Computed values

Ti4RuAlN2 (No. 187) by LDA (remark: doubtful: it includes the strain energy of another functional's geometry) → formation energy from the elements -1.35 eV/atom
SrSiP (No. 129) by OFR2 (remark: doubtful: it includes the strain energy of another functional's geometry) → formation energy from the elements -0.61 eV/atom
Ba4As (Pm-3m) by LAK → formation energy from the elements -0.55 eV/atom
Sr2CaCu (No. 99) by PBEsol+D3(BJ) (remark: doubtful: it includes the strain energy of another functional's geometry) → formation energy from the elements 0.09 eV/atom
ZrTaSi2Te2 (No. 74) by LDA (remark: doubtful: it includes the strain energy of another functional's geometry) → formation energy from the elements -0.63 eV/atom
CuSbTe (No. 31) by AM05 → formation energy from the elements 0.00 eV/atom
Sc2S (P-3m1) by RPA@r2SCAN → formation energy from the elements -1.39 eV/atom
B3AlNSb3 (No. 160) by r²SCAN → formation energy from the elements 0.64 eV/atom
InSiS3 (No. 162) by LDA → formation energy from the elements -0.69 eV/atom
Tl3AsSe3 (No. 160) by LDA (remark: doubtful: it includes the strain energy of another functional's geometry) → formation energy from the elements -0.22 eV/atom
La3In2 (No. 71) by PET-OMat-S (machine-learned potential) → formation energy from the elements -0.43 eV/atom
HfPtPdCu (No. 119) by r²SCAN → formation energy from the elements -0.80 eV/atom
Ba2La2InGa3Al4 (I4mm) by r²SCAN → formation energy from the elements -0.46 eV/atom
Mg2AgInSe4 (I-42m) by MS-B86bl → formation energy from the elements -0.82 eV/atom
TiZr4Zn3 (P4/mmm) by PET-OMat-S (machine-learned potential) → formation energy from the elements -0.20 eV/atom
CaAg2Ga3 (No. 191) by r²SCAN → formation energy from the elements -0.27 eV/atom
AgIn2BiI6 (No. 146) by PET-MAD-S 1.6 (machine-learned potential) → formation energy from the elements -0.59 eV/atom
ordered CuIn0.5Ga0.5Te2 (No. 121) by PBEsol+D3(BJ) → formation energy from the elements -0.15 eV/atom
Sc2AsPSe6Te2 (No. 1) by vdW-DF-cx (remark: doubtful: it includes the strain energy of another functional's geometry) → formation energy from the elements -0.51 eV/atom
Ga2Se2Te (I41md) by PBEsol → formation energy from the elements -0.47 eV/atom
IrNi5 (No. 65) by HSE06 (remark: doubtful: the cell isn't fully relaxed) → formation energy from the elements -0.06 eV/atom
NbRuRhPt (No. 47) by r2SCAN+SOC → formation energy from the elements -0.55 eV/atom
ordered SrHgP0.5As0.5 (No. 187) by r²SCAN → formation energy from the elements -0.66 eV/atom
SrAg3Ga (I4mm) by r2SCAN-L → formation energy from the elements -0.22 eV/atom
ordered BaMg0.5Cd0.5Pt2In (No. 21) by LDA → formation energy from the elements -0.68 eV/atom
Pt2CuB (No. 164) by PBEsol → formation energy from the elements -0.09 eV/atom
ordered GeS1.5Se0.5 (No. 164) by r2SCAN+D3(BJ) → formation energy from the elements -0.31 eV/atom
RbLaO2 (No. 160) by LDA → formation energy from the elements -2.88 eV/atom
VSn3Se8 (No. 10) by r²SCAN (remark: doubtful: it includes the strain energy of another functional's geometry) → formation energy from the elements -0.48 eV/atom
ordered In0.75Ga0.25P (No. 166) by PBEsol → formation energy from the elements -0.03 eV/atom
Au2Pd2SnSb (R3m) by r2SCAN+SOC → formation energy from the elements -0.14 eV/atom
AgLiHgSiS4 (I-4) by HSE06 → formation energy from the elements -0.70 eV/atom